First-principles data

Formula; Case; Theory; Remark; Result
beta-Ga2O3; calcium substitutional on gallium (CaGa), charge -1, on the Ga site with 6 O at 1.94 to 2.07 Å, atom: Ga with 6 O at 1.89 to 2.07 Å, 3.1 Å from the defect; HSE06 ΔSCF on r2SCAN geometries; such values missed their lab check, which had only other elements; "gallium 2p core-electron binding energy minus its value at the same site in the defect-free lattice -0.52 eV; Ga 2p BE shift referenced to the mean over Ga sites in the pristine host -0.56 eV"
amorphous InGaZnO4 (a-InGaZnO4); "Ga atom (neighbours O at 1.86, 1.89, 1.94, 2.07 and 2.08 Å; nearest metal Ga at 3.05 Å; 2.65 Å from the defect) at interstitial H (charge +1; as a hydroxyl; nearest metals Ga at 2.4 Å, Ga at 2.7 Å, Zn at 2.7 Å, Ga at 2.8 Å and Ga at 3.2 Å)"; HSE06 ΔSCF on r2SCAN geometries; "not checked against measurements; a learned potential made the glass; includes a lasting rearrangement of the glass; without the cell's charged background, about 0.2 eV higher per unit of positive charge"; core-electron binding energy shift ΔCEBE of Ga 2p from the Ga mean in the defect-free film 0.48 eV
amorphous In-Ga-Zn oxide (In:Ga:Zn = 1:4:1); "Ga atom (neighbours O at 1.83, 1.85 and 1.86 Å; H at 1.70 Å; nearest metal Ga at 2.99 Å; 1.7 Å from the defect) at an O vacancy holding one H (charge +1; as H on metal; the missing O was bonded to 1 In and 2 Ga; nearest metals Ga at 1.7 Å, Ga at 1.9 Å, In at 2.2 Å, Ga at 3.4 Å and In at 3.4 Å)"; LAK ΔSCF on r2SCAN geometries; "not checked against measurements; a learned potential made the glass; without the cell's charged background, about 0.2 eV higher per unit of positive charge"; core-electron binding energy shift ΔCEBE of Ga 2p from the Ga mean in the defect-free film 0.67 eV
amorphous In-Ga-Zn-O (In:Ga:Zn = 1:1:2); "Ga atom (neighbours O at 1.82, 1.82, 1.83 and 1.90 Å; nearest metal In at 2.90 Å), melt-quench model no. 4, without defects"; r2SCAN ΔSCF; "not checked against measurements; a learned potential made the glass"; core-electron binding energy shift ΔCEBE of Ga 2p from the Ga mean in the defect-free film -0.33 eV
pseudomorphic Al0.25Ga0.75N layer on a GaN(0001) substrate; "Ga atom (bonded to 4 N at 1.95 to 1.96 Å; 3.4 Å from the defect's centre; 4.2 Å into the Al0.25Ga0.75N from the interface at the Ga face (0001) of GaN) at interstitial H (charge +1; 5.4 Å into the Al0.25Ga0.75N from the interface at the Ga face (0001) of GaN) in a stack"; HSE06 ΔSCF; "atoms' shifts narrowly missed their lab check; one small model of the interface; the alloy is an ordered stand-in; includes this model's interface dipole"; shift in the gallium 2p core-electron binding energy from its mean inside the pristine GaN 0.48 eV
GaAs; boron substitutional on arsenic (BAs), charge 0, atom: Ga with 1 B at 2.09 Å and 3 As at 2.49 to 2.51 Å, 2.1 Å from the defect; PBEsol ΔSCF on r2SCAN geometries; "such values missed their lab check, which had only other elements; one k-point can split like atoms by about 0.3 eV; less sure, as charge may have moved towards the hole"; Ga 2p core-electron binding energy shift (ΔCEBE) relative to the pristine lattice -0.40 eV
amorphous In-Ga-Zn oxide (In:Ga:Zn = 1:2:1); "Ga atom (neighbours O at 1.84, 1.85 and 1.92 Å; H at 1.58 Å; nearest metal Zn at 3.00 Å; 1.58 Å from the defect) at interstitial H (charge -1; as H on metal; nearest metals Ga at 1.6 Å, Zn at 2.1 Å, Ga at 2.7 Å, Ga at 3.1 Å and Ga at 3.2 Å)"; LAK ΔSCF on r2SCAN geometries; "not checked against measurements; a learned potential made the glass; usually not the lowest form at this charge; includes a lasting rearrangement of the glass; without the cell's charged background, about 0.2 eV higher per unit of positive charge"; core-electron binding energy shift ΔCEBE of Ga 2p from the Ga mean in the defect-free film -0.61 eV
amorphous InGaZn4O7 with an amorphous HfO2 overlayer; "Ga atom (bonded to 3 O at 1.80 to 1.87 Å and 1 F at 1.91 Å; bonded to the added F; 0.4 Å into the amorphous InGaZn4O7 from the interface) at an O vacancy with added F (charge +1; 0.3 Å into the amorphous InGaZn4O7 from the interface) in a stack"; r2SCAN ΔSCF on HSE06 geometries; "atoms' shifts narrowly missed their lab check; one small model of the interface"; Ga 2p BE shift (reference: mean peak position inside the amorphous InGaZn4O7, defect absent) 0.45 eV
amorphous In-Ga-Zn oxide (In:Ga:Zn = 5:1:3); "Ga atom (neighbours O at 1.77, 1.86, 1.87 and 1.88 Å; nearest metal Zn at 3.03 Å), defect-free, quenched sample 2"; LAK ΔSCF on r2SCAN geometries; "not checked against measurements; a learned potential made the glass"; core-electron binding energy shift ΔCEBE of Ga 2p from the Ga mean in the defect-free film 0.00 eV
amorphous In-Ga-Zn oxide (In:Ga:Zn = 1:3:2); "Ga atom (with a share of the trapped electrons; neighbours O at 1.85, 1.85 and 1.86 Å; nearest metal In at 2.67 Å; 1.6 Å from the defect) at an O vacancy (charge 0; the missing O was bonded to 2 In, 1 Ga and 1 Zn; nearest metals In at 1.4 Å, Ga at 1.6 Å, In at 2.5 Å, Zn at 2.6 Å and Ga at 3.7 Å)"; HSE06 ΔSCF on r2SCAN geometries; "not checked against measurements; a learned potential made the glass"; core-electron binding energy shift ΔCEBE of Ga 2p from the Ga mean in the defect-free film -0.52 eV
amorphous oxide of Ga and Zn in the atomic ratio 5:1; "Ga atom (with a share of the trapped electrons; neighbours O at 1.87, 1.91 and 1.97 Å; nearest metal Ga at 2.43 Å; 1.85 Å from the defect) at an O vacancy holding one H (charge -1; as H on metal; the missing O was bonded to 3 Ga; nearest metals Ga at 1.6 Å, Ga at 1.8 Å, Ga at 2.1 Å, Ga at 3.4 Å and Ga at 3.4 Å)"; r2SCAN ΔSCF; "not checked against measurements; a learned potential made the glass; metals trap two of the electrons, and in HSE06 such forms are almost never as stable as charge +1; without the cell's charged background, about 0.2 eV higher per unit of positive charge"; core-electron binding energy shift ΔCEBE of Ga 2p from the Ga mean in the defect-free film -0.59 eV
amorphous oxide of Ga and Zn in the atomic ratio 2:1; "Ga atom (neighbours O at 1.83, 1.84, 1.84 and 1.88 Å; nearest metal Ga at 3.17 Å), melt-quench model no. 2, without defects"; HSE06 ΔSCF on r2SCAN geometries; "not checked against measurements; a learned potential made the glass"; core-electron binding energy shift ΔCEBE of Ga 2p from the Ga mean in the defect-free film 0.28 eV
amorphous InGaZn4O7 with an amorphous Al2O3 overlayer; "Ga atom (bonded to 5 O at 1.88 to 2.12 Å; 5.9 Å into the amorphous InGaZn4O7 from the interface) in a stack"; r2SCAN ΔSCF on HSE06 geometries; "atoms' shifts narrowly missed their lab check; one small model of the interface"; Ga 2p core-electron binding energy shift (ΔCEBE), with the a-InGaZn4O7 interior average set to zero 0.39 eV
amorphous In-Ga-Zn-O (In:Ga:Zn = 4:2:3); "Ga atom (neighbours O at 1.78, 1.81, 1.86 and 1.91 Å; nearest metal Zn at 2.83 Å; 2.56 Å from the defect) at an O vacancy (charge +2; the missing O was bonded to 2 In and 2 Ga; nearest metals Ga at 2.3 Å, In at 2.3 Å, Ga at 2.6 Å, In at 2.6 Å and In at 3.4 Å)"; r2SCAN ΔSCF; "not checked against measurements; a learned potential made the glass; without the cell's charged background, about 0.2 eV higher per unit of positive charge"; core-electron binding energy shift ΔCEBE of Ga 2p from the Ga mean in the defect-free film 0.40 eV
GaN; nitrogen–gallium divacancy (VN–VGa), charge -2, atom: Ga with 3 N at 1.96 to 1.99 Å, 1.8 Å from the defect; PBEsol ΔSCF on r2SCAN geometries; such values missed their lab check, which had only other elements; Ga 2p core-electron binding energy shift (ΔCEBE) relative to the pristine lattice -0.51 eV
amorphous oxide of In and Ga in the atomic ratio 1:1; "Ga atom (neighbours O at 1.82, 1.83 and 1.90 Å; H at 1.62 Å; nearest metal Ga at 3.15 Å; 1.62 Å from the defect) at an O vacancy holding one H (charge +1; as H on metal; the missing O was bonded to 1 In and 2 Ga; nearest metals Ga at 1.7 Å, In at 2.2 Å, Ga at 2.8 Å, In at 3.4 Å and Ga at 3.6 Å)"; r2SCAN ΔSCF; "not checked against measurements; a learned potential made the glass; includes a lasting rearrangement of the glass; without the cell's charged background, about 0.2 eV higher per unit of positive charge"; core-electron binding energy shift ΔCEBE of Ga 2p from the Ga mean in the defect-free film 0.14 eV